First-principles data

According to rev-vdW-DF2, the reaction CCF2* → CF2* + C* on Rh(100) has a length of the breaking C-C bond at the TS of 2.00 Å, a magnitude of the TS imaginary frequency with the slab atoms held fixed of 509 cm^-1, a net adsorbate charge at the transition state from Bader analysis of -0.55 e and a ZPE correction to Ea,fwd of -0.06 eV.
According to rev-vdW-DF2, decomposition of adsorbed CH₃CH to adsorbed CH₃ and adsorbed CH on Al/Ru-terminated RuAl(110) has a length of the breaking C-C bond at the TS of 1.98 Å, a magnitude of the TS imaginary frequency with the slab atoms held fixed of 509 cm^-1, a net adsorbate charge at the transition state from Bader analysis of -0.69 e and a ZPE correction to Ea,fwd of -0.05 eV.